Calculated properties

Mg4CdGeS4Te2 in Cm was studied in PBEsol, where its enthalpy of formation equals -0.90 eV/atom. CdO in I4/m was studied in PBEsol+D3(BJ), where its enthalpy of formation equals -0.93 eV/atom. Experimentally, CdO (monteponite, Fm-3m) has a formation enthalpy of -258.2 kJ/mol, or -1.338 eV/atom. Within r2SCAN+rVV10, MnPdTe2 in R3m is found to have an enthalpy of formation of -0.38 eV/atom. AlCaGa5Ir in P4mm was studied in LDA (remark: doubtful: it includes the strain energy of another functional's geometry), where its enthalpy of formation equals -0.36 eV/atom. Within PET-OMat-S (machine-learned potential), CuInS2SeSr in Cmc2_1 is found to have an enthalpy of formation of -0.94 eV/atom. Al5Se8 in F-43m was studied in TM (remark: doubtful: it includes the strain energy of another functional's geometry), where its enthalpy of formation equals -0.77 eV/atom. Within HSE06, Zn3Se2Te in P63mc is found to have an enthalpy of formation of -0.76 eV/atom. Within PBEsol, CoRhV6 in Pm-3 is found to have an enthalpy of formation of -0.27 eV/atom. Within PBEsol, BaCa3O12Ru4 in Pm is found to have an enthalpy of formation of -1.90 eV/atom. Fr2TlTaO4 in Imm2 was studied in r2SCAN+D3(BJ)-ATM, where its enthalpy of formation equals -2.21 eV/atom. Ca3Lu4O9 in R3 was studied in MS1 (remark: doubtful: it includes the strain energy of another functional's geometry), where its enthalpy of formation equals -3.35 eV/atom. Within PET-MAD-S 1.6+D3(BJ) (machine-learned potential), AlIn2GaSe2S2 in Cm is found to have an enthalpy of formation of -0.73 eV/atom.